DFT results

At the HSE06 level, fluorite-type CoSi2 (Fm-3m) (+2% biaxial strain in the (111) plane) shows a calculated band gap of 0.00 eV.